{"formula": "dissociation of adsorbed Al(CH3)2F into adsorbed Al(CH3)2 and F on Rh(211)", "xc": "rev-vdW-DF2", "remark": "this method missed its lab check; the barrier may be far too high, as the path may not begin at the reactant's lowest pose", "activation barrier relative to the adsorbed reactant [eV]": 1.32, "apparent activation barrier, referenced to the gas-phase reactant [eV]": -1.02}
{"formula": "CH3C(CH2)(CH3)N* → CH3C(CH3)N* + CH2* on Mo(111)", "xc": "r2SCAN+rVV10//rev-vdW-DF2", "remark": "the same calculation in rev-vdW-DF2 missed its lab check", "activation barrier relative to the adsorbed reactant [eV]": 0.75}
{"formula": "CoSi(100), Co/Si-terminated: cyclo[CCHCHCHCH]* → cyclo[CCCHCHCH]* + H*", "xc": "r2SCAN+rVV10//rev-vdW-DF2", "remark": "the same calculation in rev-vdW-DF2 missed its lab check; the slab's lower magnetic state isn't used", "activation barrier relative to the adsorbed reactant [eV]": 0.69}
{"formula": "dissociation of adsorbed SiCl into adsorbed Cl and Si on Cu(111)", "xc": "optB88-vdW//rev-vdW-DF2", "remark": "the same calculation in rev-vdW-DF2 missed its lab check", "activation barrier relative to the adsorbed reactant [eV]": 0.58}